Calculated properties

At the RPBE on rescaled PBEsol geometries level, the [011]-oriented step edge on the (100) face of Co [#225] (obtained from the unreconstructed stepped (11 -1 1) surface with single-layer steps and 13.5 Å terraces) (remark: such dipoles came out smaller than the few measured ones) shows a step-induced dipole moment μ per edge repeat (μ > 0 lowers the work function) of 0.041 D.